At the PBEsol ΔSCF on r²SCAN+rVV10 geometries level, a surface W atom (bonded to 10 W, and to 2 C and Ru of the adsorbate; level with the adsorbate-free surface's top heavy atom) beside the adsorbed product of the step Ru(dmbd)(CO)3 → Ru(dmbd)(CO)2* + CO* (dmbd = 2,3-dimethylbutadiene) on bare W(110) surface (coverage = 0.88/nm2) (remark: its lab check passed, but had no case like this; the product may have lower forms) shows a core-level W 4f7/2 binding energy (from the Fermi level, calibrated to one measured line) of 31.23 eV and a core-level W 4f7/2 binding-energy shift (relative to the substrate's own line) of -0.16 eV.